Calculated properties

Within r2SCAN+rVV10//rev-vdW-DF2, Al(CH3CH(CH2)CH3)2(hfac) adsorbed on Al/Cu-terminated η2-CuAl(001) (axes b < c < a) (hfac: hexafluoroacetylacetonate) (remark: the same calculation in rev-vdW-DF2 missed its lab check) is found to have an adsorption energy E_ads (negative = bound) of -3.28 eV and an energy of formation from Al(s), CH4(g), H2O(g), HF(g) and H2(g) of 11.09 eV.
a Si dangling bond (backed by two Si and one O) near the interface of HfO2 on Si(001) (0.4 Å into the Si from interface 1, the upper (001) face of Si against HfO2, total charge 0, reaction: Si-H + NH3 → Si-NH2 + H2) was studied in HSE06 + transition-state theory with a kT/h prefactor (remark: one path at one site in one model; not checked against measurements), where its decadic logarithm of the forward rate constant in 1/s, corrected for zero-point energy, at 125 °C equals -4.4 and its decadic logarithm of the forward rate constant in 1/s, corrected for zero-point energy, at 400 °C equals 2.9.
Within HSE06 (relaxed in HSE06), a substitutional chlorine impurity (Cl_O) in an amorphous oxide of In and Zn in the atomic ratio 2:1 (at the oxygen site bound to zinc at 1.96 and 2.04 Å and to indium at 2.13 and 2.20 Å prior to defect formation) (remark: a learned potential made the glass; not checked against measurements; one site in one model) is found to have a Fermi level, counted upwards from the conduction band minimum, at which the ion takes two electrons and parts into a neutral O vacancy and a distant ion (charge +1) of 0.81 eV.
adsorbed SiH3Cl on the mixed Co/Si-terminated (100) surface of CoSi with an ethylcyclopentadienyl (EtCp) precoverage of 1.9 per nm² (in-plane cell area 1.56 nm²) was studied in RPBE//rev-vdW-DF2 (remark: the same calculation in rev-vdW-DF2 missed its lab check on clean surfaces; it may split as it lands), where its adsorption energy E_ads (negative = bound) equals -0.66 eV.
Within r2SCAN+rVV10, the band of the Si-O stretch of OH bonded to Si (3 modes per cell) at the reacting site before the step O-H* + HfCl4 → O-HfCl3* + HCl on OH/H-terminated Si(100)-(2×1) (one of each per dimer, all OH on the same side of the dimer row) (in-plane cell area of 1.2 nm²) (remark: not checked against measurements) is found to have a surface-normal component of the infrared intensity per cell of 200 km/mol.
an isolated slab with 6 metal-atom layers built from bulk ferroelectric Pca21 HfO2 in the (100) orientation (polar along c, bare 1×2 cell, Ce-doped (1 Ce for Hf per 51 Å² cell), dopants in the innermost layers) was studied in PBEsol on r2SCAN+rVV10 geometries (remark: not checked against measurements), where its Ce solution energy with fluorite CeO2 as the Ce source and monoclinic HfO2 as the sink equals 0.626 eV per Ce and its absolute change in vacuum-level offset upon doping equals 0.09 eV.
An In atom (bonded to 5 O; 2.94 Å from the defect) at interstitial H (charge -1; as a hydroxyl; nearest metals In at 2.4 Å, In at 2.5 Å, In at 2.7 Å, In at 2.9 Å and In at 2.9 Å) in amorphous In2O3 was studied in LAK on r2SCAN geometries (remark: such values missed their lab check, which had only other elements; a learned potential made the glass; it may ionize in a larger cell; metals trap two of the electrons, and in HSE06 such forms are almost never as stable as charge +1; includes a lasting rearrangement of the glass), where its ¹¹⁵In quadrupole coupling C_Q (eQV_zz/h) equals 261 MHz.
A nearest-neighbor C(Si)–Zr(Si) pair in α-quartz silicon(IV) oxide (charge -1, spin 1/2, about C1 symmetry, nucleus: Zr with 5 O at 1.94 to 2.13 Å, part of the defect, 3.04 Å from the atom with the most spin) was studied in HSE06 hybrid DFT (remark: a lower, rearranged state exists; the isotropic part lacks core polarization), where its b(⁹¹Zr) (axial hf coupling, A∥ = a + 2b) equals -3.09 MHz.
Within HSE06 hybrid DFT, Tc on Al's site in wurtzite AlN in P63mc (net spin 2 μB at charge +2 and 1 μB at charge +1) is found to have a double donor level (2+/+) above E_v of 1.86 eV and a double donor level (2+/+) below E_c of 3.74 eV.
V_O near the interface of orthorhombic Hf0.5Zr0.5O2 with its (100) face on amorphous Al2O3 (distance to interface 1 = 5.1 Å, in a-Al2O3, Al coordination number 3) was studied in HISS (remark: one site in one model; a nearby site is lower; a lower state of another sort isn't counted; a lower structure may be missing; the same calculation in HSE06 missed its lab check), where its E_t − E_V (+2/0, o-Hf0.5Zr0.5O2) equals 5.23 eV.
Within r2SCAN+rVV10, a loss peak (mostly the symmetric B-F stretch of F bonded to B) in the infrared difference spectrum (after less before, reacting groups only, field normal to the surface, 20 cm-1 line width) of the step F* + BF2* → BF3 (earlier: BF3 dissociates at its bond to F) on clean (111) surface of iridium (in-plane cell area of 1.0 nm²) (remark: not checked against measurements; the product may have lower forms) is found to have an IR intensity loss per cell (equivalent single line of the same peak height) of 170 km/mol.
Within collision-limit rate theory on r2SCAN-D4//ωB97X-D3(BJ), the gas-phase ligand exchange ScCl3 + GeH4 → ScHCl2 + GeH3Cl (remark: not checked against measurements; no saddle was found, and the real rate may be far lower) is found to have a base-10 logarithm of an upper limit to the limiting high-pressure rate constant k_∞ in cm³ molecule⁻¹ s⁻¹ at 100 °C of -31.1, a base-10 logarithm of an upper limit to the limiting high-pressure rate constant k_∞ in cm³ molecule⁻¹ s⁻¹ at 200 °C of -26.1, a base-10 logarithm of an upper limit to the limiting high-pressure rate constant k_∞ in cm³ molecule⁻¹ s⁻¹ at 300 °C of -22.9 and a base-10 logarithm of an upper limit to the limiting high-pressure rate constant k_∞ in cm³ molecule⁻¹ s⁻¹ at 400 °C of -20.6.
Within r2SCAN ΔSCF, Si on Al's site next to interstitial H in rhombohedral LaAlO3 in R-3c (charge 0, atom: Si with 6 O at 1.72 to 1.84 Å, part of the defect) (remark: such values missed their lab check; the frozen core may make Si's shifts 10 to 20% too large) is found to have a Si 2p BE shift referenced to the silicon-on-aluminum defect with charge +1 of -0.36 eV, an initial-state contribution to the Si 2p core-level shift relative to substitutional Si on the Al site in charge state +1 of -0.36 eV and a core-hole screening contribution to the Si 2p binding-energy shift with respect to substitutional Si_Al with charge +1 of 0.00 eV.
polar orthorhombic Hf0.5Zr0.5O2 (Pca2₁) with C on 1.56% of anion sites, charge-compensated by vacancies on 1.56% of O sites (unstressed, disorder represented by a single Hf16Zr16CO62 quasirandom cell) was studied in r2SCAN+rVV10, where its ε_r^S (static, mean) equals 24.6, its κ along the long axis a (static, fixed strain) equals 20.1, its low-frequency dielectric constant along [010], clamped cell equals 26.7 and its polar-axis (c) static dielectric constant, strain-clamped equals 27.1.
The ligand transfer F* + Ti(NMe2)4 → NMe2* + TiF(NMe2)3, which hands NMe2 to a top Hf atom (originally bonded to 6 F) on (100) HfF4 (surface area of 1.52 nm² per cell) was studied in ωB97M-V//r2SCAN+rVV10 (remark: not checked against measurements), where its energy of the most strongly bound state found relative to the separated reactants equals -2.61 eV and its reaction energy from the most strongly bound state found to the separated products equals 2.05 eV.
Within HSE06 hybrid DFT, Li(Hf) in 1T-hafnium(IV) sulfide in P-3m1, no. 164 is found to have a transition level (-/3-) above E_v of 0.85 eV and a transition level (-/3-) below E_c of 1.02 eV.